Relaxed structures from a DFT study of Ruddlesden-Popper Ca4Hf3O10; (001) film at 0% biaxial strain

They can include metastable forms, forms that only their symmetry keeps from distorting, and reference structures, such as a clean host or a free molecule. Many lattices were held, and may come from another functional. Learned potentials proposed many of the starting structures, and made any amorphous part.

A crystal, started in the Ruddlesden–Popper n = 3 structure (Ca4Hf3O10), loosely relaxed in PBEsol while clamped as a (001) film:
{"group": "Pc", "cell": {"a": 14.135, "b": 5.65, "c": 5.65, "beta": 101.32}, "sites": [["Ca", "2a", 0.1332, 0.2449, 0.0197], ["Ca", "2a", 0.4145, 0.26, 0.1546], ["Ca", "2a", 0.5785, 0.2383, 0.7338], ["Ca", "2a", 0.8531, 0.2437, 0.9649], ["Hf", "2a", 0.2877, 0.2522, 0.635], ["Hf", "2a", 0.7093, 0.2503, 0.3461], ["Hf", "2a", 0.9971, 0.252, 0.4928], ["O", "2a", 0.0278, 0.4494, 0.2078], ["O", "2a", 0.1413, 0.1549, 0.5923], ["O", "2a", 0.2615, 0.4439, 0.9394], ["O", "2a", 0.3179, 0.0431, 0.3675], ["O", "2a", 0.4296, 0.3472, 0.7564], ["O", "2a", 0.5682, 0.1541, 0.3205], ["O", "2a", 0.6824, 0.4463, 0.0312], ["O", "2a", 0.7418, 0.0523, 0.6664], ["O", "2a", 0.8547, 0.3522, 0.3814], ["O", "2a", 0.9698, 0.056, 0.7857]]}

A crystal, started in the Ruddlesden–Popper n = 3 structure (Ca4Hf3O10), relaxed in PBEsol while clamped as a (001) film:
{"group": "P2_1/c", "cell": {"a": 14.132, "b": 5.65, "c": 5.65, "beta": 100.91}, "sites": [["Ca", "4e", 0.1421, 0.0088, 0.0217], ["Ca", "4e", 0.4162, 0.0146, 0.2448], ["Hf", "2c", 0, 0, 0.5], ["Hf", "4e", 0.2869, 0.5018, 0.1369], ["O", "4e", 0.0317, 0.2002, 0.2153], ["O", "4e", 0.1426, 0.6044, 0.1065], ["O", "4e", 0.2565, 0.1966, 0.3167], ["O", "4e", 0.316, 0.6987, 0.4496], ["O", "4e", 0.4287, 0.0951, 0.6636]]}

A crystal, started in the Ruddlesden–Popper n = 3 structure (Ca4Hf3O10), relaxed in r2SCAN+rVV10 while clamped as a (001) film:
{"group": "P2_1/c", "cell": {"a": 14.156, "b": 5.651, "c": 5.651, "beta": 100.9}, "sites": [["Ca", "4e", 0.142, 0.0086, 0.0218], ["Ca", "4e", 0.4161, 0.0137, 0.2435], ["Hf", "2c", 0, 0, 0.5], ["Hf", "4e", 0.2866, 0.5018, 0.1366], ["O", "4e", 0.0311, 0.2, 0.215], ["O", "4e", 0.1424, 0.603, 0.1052], ["O", "4e", 0.2565, 0.1973, 0.3179], ["O", "4e", 0.3149, 0.6991, 0.4489], ["O", "4e", 0.4285, 0.0931, 0.6662]]}

A crystal, started in the Ruddlesden–Popper n = 3 structure (Ca4Hf3O10), relaxed in LDA while clamped as a (001) film:
{"group": "P2_1/c", "cell": {"a": 13.982, "b": 5.599, "c": 5.599, "beta": 100.86}, "sites": [["Ca", "4e", 0.1423, 0.01, 0.0192], ["Ca", "4e", 0.4164, 0.0136, 0.2453], ["Hf", "2c", 0, 0, 0.5], ["Hf", "4e", 0.287, 0.5018, 0.136], ["O", "4e", 0.0329, 0.1999, 0.2154], ["O", "4e", 0.1427, 0.6079, 0.1079], ["O", "4e", 0.2557, 0.196, 0.315], ["O", "4e", 0.3171, 0.6983, 0.4497], ["O", "4e", 0.429, 0.0979, 0.6612]]}
